Simulation summary

## ordered BeTe₀.₂₅Se₀.₇₅ (No. 215)
DFT-PBEsol results
atomic volume: 18.1 Å^3/atom

## Pt₅NiGeSi₅ (No. 6)
DFT (LDA) results
average DOS within approximately ±0.4 eV of the Fermi level: 0.236 states/eV per atom

## SnGeO2 (P4/nmm), neutral O vacancy (next to 4 Ge), 32-atom cell
r2SCAN+rVV10 results
avg. 1NN radial relaxation around the defect (+ outward, − inward): 0.004 Å
max. displacement of host atoms: 0.077 Å

## Ge₂RhVTe₆ (No. 146), 2D sheet, thickness 1 layer
PBE+D3(BJ) results
formation energy from the elements: -0.05 eV/atom